Simulation summary

* Ge3Si3N8 (space group #166), Ge-site In (6-fold site), site fraction 1/6: DFT-PBEsol lattice constant a 5.675 Å, lattice constant c 14.11 Å, mean distance from the doped site to its 6 nearest neighbours 2.124 Å, change in volume per atom 3.219 %
* GaP (gallium phosphide): DFT-PBE lattice constant a 5.508 Å, density 4.003 g/cm³, mean distance to the nearest neighbour 2.385 Å, mean distance from P to its 4 nearest neighbours 2.385 Å; vs experiment: a = 5.451 Å (zincblende, 300 K), density = 4130 kg/m³ (cubic -43m)
* LaYO3 (space group P-3m1), Sr substituting for La, 1 in 6: DFT-r2SCAN lattice constant a 3.818 Å, lattice constant c 11.99 Å, mean distance from the doped site to its 7 nearest neighbours 2.687 Å, change in volume per atom 1.164 %
* InGaAsSb (space group #160), As-site Se, x_Se = 14.3%: DFT-PBE lattice constant a 4.426 Å, lattice constant c 21.47 Å, mean distance from the doped site to its 4 nearest neighbours 2.765 Å, change in volume per atom 1.378 %
* RuCoAl12 (space group #38): DFT-PBE lattice constant a 8.872 Å, lattice constant b 7.437 Å, lattice constant c 6.564 Å
* In2GaAlN4 (space group I-4), Zn substituting for Ga, 1 in 4: DFT-PBE lattice constant a 4.766 Å, lattice constant c 9.456 Å, mean distance from the doped site to its 4 nearest neighbours 2.048 Å, change in volume per atom 0.434 %
* VNbSe4 (space group #14): DFT-PBEsol lattice constant a 6.500 Å, lattice constant b 6.372 Å, lattice constant c 6.500 Å, density 6.396 g/cm³, mean distance to the nearest neighbour 2.487 Å, β of the conventional cell 117.5 °
* PtSeTe (space group #156), Se-site As, site fraction 1/9: DFT-PBEsol lattice constant a 3.912 Å, lattice constant c 4.923 Å, mean distance from the doped site to its 3 nearest neighbours 2.561 Å, change in volume per atom -0.664 %
* Fe2Co4InSb (space group #166), In-site Al, site fraction 1/4: DFT-PBE lattice constant a 4.221 Å, lattice constant c 20.63 Å, mean distance from the doped site to its 14 nearest neighbours 2.684 Å, change in volume per atom -1.623 %
* HfTiSe2Te2 (space group #156), Ti-site Ga, site fraction 1/4: r2SCAN+D3(BJ) lattice constant a 3.775 Å, lattice constant c 12.92 Å, mean distance from the doped site to its 6 nearest neighbours 2.724 Å, change in volume per atom 1.337 %
* GeSi2N4 (space group #6): DFT-PBEsol lattice constant a 7.740 Å, lattice constant b 2.966 Å, lattice constant c 7.768 Å, density 3.962 g/cm³, mean distance to the nearest neighbour 1.749 Å, β of the conventional cell 119.7 °
* TaTi3Si3Ge (space group #25), Ge-site Ga, site fraction 1/4: DFT-r2SCAN lattice constant a 3.596 Å, lattice constant b 4.454 Å, lattice constant c 7.550 Å, mean distance from the doped site to its 12 nearest neighbours 2.780 Å, change in volume per atom -0.195 %